a-InGaZnO (In:Ga:Zn = 1:1:4), Ga atom (bonded to 5 O; 2.50 Å from the defect) at interstitial H (charge +1; as a hydroxyl; nearest metals Zn at 2.4 Å, Ga at 2.5 Å, Zn at 2.7 Å, Zn at 2.7 Å and Zn at 2.7 Å) | HSE06 on r2SCAN geometries (remark: such values missed their lab check; a learned potential made the glass; includes a lasting rearrangement of the glass) | C_Q (e²qQ/h) of ⁷¹Ga: 15.4 MHz
an isolated pair of neutral Ne and S atoms, lowest electronic state found, the interaction energy over the bare nuclei's repulsion | scalar-relativistic r2SCAN (remark: not checked against measurements) | screening function of the repulsive pair potential at 0.35 Å: 0.160 | screening function of the repulsive pair potential at 0.4 Å: 0.133 | screening function of the repulsive pair potential at 0.45 Å: 0.114 | screening function of the repulsive pair potential at 0.5 Å: 0.0983 | screening function of the repulsive pair potential at 0.6 Å: 0.0688 | screening function of the repulsive pair potential at 0.7 Å: 0.0456
one Bi atom on free-standing graphene with a single C vacancy whose 3 rim atoms are replaced by N, where it lands | r2SCAN+rVV10 | Bader charge of Bi: 0.79 e | μ_Bi (Hirshfeld): 1.30 μ_B | net magnetic moment (spin): 2 μ_B | shortest Bi–N interatomic distance: 2.37 angstrom
gas-phase reaction Ba(dmamp)2 → Ba(dmamp) + dmamp, dmamp: 1-dimethylamino-2-methyl-2-propoxo | PBE0-D3(BJ) (remark: not checked against measurements) | bond dissociation energy at 298 K (as an enthalpy): 400.7 kJ/mol | reaction entropy at a temperature of 298 K and a pressure of 1 bar: 217 J/(mol K)
low-density amorphous structure of InGaZnO₄ at 5.53 grams per cubic centimetre, Zn atom (with a share of the trapped electrons; neighbours O at 1.95 Å; H at 1.67 Å; nearest metal In at 2.56 Å; 1.22 Å from the defect) at an O vacancy holding one H (charge -1; as H on metal; the missing O was bonded to 1 In and 2 Zn; nearest metals Zn at 1.2 Å, In at 1.9 Å, Zn at 2.1 Å, Ga at 3.1 Å and Zn at 3.7 Å) | r²SCAN (remark: not checked against measurements; a learned potential made the glass; metals trap two of the electrons, and in HSE06 such forms are almost never as stable as charge +1; includes a lasting rearrangement of the glass; without the cell's charged background, about 0.2 eV higher per unit of positive charge; with the core hole its sign may differ) | initial-state contribution to the Zn 1s binding energy shift from the average over Zn atoms in the defect-free film: 1.41 eV | defect-induced initial-state shift in the Zn 1s binding energy of the same atom: 1.17 eV
solid Cu(thd)2, molecular crystal in the P21/c structure, primitive cell of 2 formula units | r2SCAN+rVV10//rev-vdW-DF2 (remark: the same calculation in rev-vdW-DF2 missed its lab check on differences between like compounds) | electronic energy change on sublimation (no vibrational terms): 154.8 kJ/mol | Δ_subH at 298 K: 151.5 kJ/mol
Ti [P6₃/mmc, No. 194], migration of the N interstitial, along [001], the fastest diffusion direction, p(NH₃) = p(H₂) = 1 bar, assuming a dilute solution and no compound formation | r2SCAN+rVV10 + harmonic transition-state theory on rescaled r2SCAN geometries and vibrations (remark: the same calculation in r2SCAN missed its lab check on diffusivities; beyond the dilute limit, so only a formal value) | common logarithm of the permeability coefficient in atoms per metre per second at 100 °C: 40.2 | common logarithm of the permeability coefficient in atoms per metre per second at 400 °C: 33.0 | common logarithm of the permeability coefficient in atoms per metre per second at 800 °C: 29.9
α-quartz SiO2 [P3221], S on O's site, charge +1, spin 1/2, about C1 symmetry, nucleus: O with 2 Si at 1.59 to 1.63 Å, 2.87 Å from the atom with the most spin | HSE06 | ¹⁷O A_iso: -6.36 MHz | anisotropic part b of the ¹⁷O hyperfine interaction (A∥ = a_iso + 2b): -5.09 MHz | oxygen-17 quadrupole coupling constant (QCC): -5.02 MHz | EFG asymmetry (Vxx − Vyy)/Vzz: 0.13 | ∫(ρ↑ − ρ↓) dV over the atom's Voronoi cell: 0.028 electrons | site-projected net spin of s character (PAW sphere): 0.001 electrons
perovskite phase of SrSnO₃, monodomain (001) epilayer at 0 K, +2% equibiaxial strain, Pnma, pseudocubic a ≤ b, fixed-strain boundary conditions | LDA (remark: not checked against measurements) | minimum eigenvalue of the total (electronic + ionic) dielectric tensor: 16.0 | intermediate principal value of the static permittivity tensor: 16.2 | maximum static dielectric eigenvalue ε_max: 19.2
bixbyite In2O3 [Ia-3], Mn on In's site, in its lowest form at each charge | HSE06 (remark: the supercell may bias an open shell's anisotropy; its two charges lie on unlike sites or axes; not checked against measurements) | CTL (+1/0) referenced to the valence band edge, cell volume changed hydrostatically by -1.5%: 1.943 eV | CTL (+1/0) referenced to the valence band edge, cell volume changed hydrostatically by +1.5%: 1.790 eV | ε(+1/0) − E_VBM at -2% (001) biaxial strain, lowest-energy orientation: 1.918 eV | ε(+1/0) − E_VBM at +2% (001) biaxial strain, lowest-energy orientation: 1.699 eV | Fermi level above EV at which the stable charge state changes between +1 and 0, for the lowest-energy defect orientation at -1% strain under uniaxial stress along [110]: 1.844 eV | Fermi level above EV at which the stable charge state changes between +1 and 0, for the lowest-energy defect orientation at +1% strain under uniaxial stress along [110]: 1.814 eV
e + PH₂(SH) → SH + PH₂+ + 2e (dissociative ionization, gas phase) | CCSD(T)//ωB97X-D3(BJ) (remark: not checked against measurements) | thermodynamic threshold energy at 0 K: 12.53 eV
gas-phase dissociation Zr(MeCp)Me → Zr(MeCp) + CH3 | PBE0-D3(BJ)//ωB97X-D3(BJ) (remark: not checked against measurements; a ground state's spin is unsure) | bond dissociation energy (BDE) at 0 K: 2.95 eV
MoOF + O⁺ + 2e⁻ channel in the electron ionization of gas-phase MoO₂F | PBE0-D3(BJ)//ωB97X-D3(BJ) (remark: not checked against measurements) | thermodynamic threshold energy at 0 K: 19.88 eV
Cl-terminated Ge dangling bond (Ge2O≡Ge-Cl) near the SiO₂/Ge(001) interface, 0.6 Å deep in Ge, measured from interface 1 | HSE06 (remark: one site in one model; the site was built around H, so may be tight; a lower structure may be missing; not checked against measurements) | Cl binding energy at fixed charge state q = 0 (free-atom reference, positive = bound): 2.70 eV | dissociation energy to release a free Cl atom with the Fermi level at the VBM of Ge (positive if bound): 2.56 eV | energy required to remove Cl as a free atom with EF at the center of the Ge bandgap: 2.40 eV | binding energy referenced to a single Cl atom in vacuum (n-type limit with EF at the Ge CBM, positive for exothermic binding): 2.07 eV
gas-phase reaction Al(CH3CH(CH3)O)(CH3)2 + Si(O)(OSiH3)2 → Al(OSi(CH3)(OSiH3)2)(CH3CH(CH3)O)(CH3), second reactant: a molecular model of a silanone, which is an Si=O; surface modeled: silica | ωB97X-D3(BJ) | Al–C interatomic distance for the bond that reacts in the first reactant: 1.95 angstrom | Al–C Mayer bond order in the first reactant (reacting bond): 1.08 | Hirshfeld charge of Al in the first reactant: 0.61 e
Rh [Fm3̄m, No. 225], Se_Rh | RPBE + defect scattering theory | dρ_0/dc (c → 0): 4.35 μΩ cm per at.%